Simulation summary

## a-Si<sub>3</sub>N<sub>4</sub> with an areal density of 4.3 per nm² for NH<sub>2</sub> and 4.3 per nm² for NH, reaction N-[C3H7Cl2Si]* + HfCl4 → N-HfCl3* + [C3H7Cl2Si]Cl at a full inhibitor layer of trichloro(propyl)silane (bound by Si(nPr)Cl3 + H* → SiC3H7Cl2* + HCl; 2.6 per nm²), A = 1.16 nm² per cell
r2SCAN+rVV10 results
remark: one patch of a glass that a learned potential made; the slab has a lower form
Bader charge of the reacting N atom at the transition state: -1.79 e
Bader charge of the reacting Si atom at the transition state: 2.87 e
Bader charge of the reacting Hf atom at the transition state: 2.49 e
Bader charge of the reacting Cl atom at the transition state: -0.72 e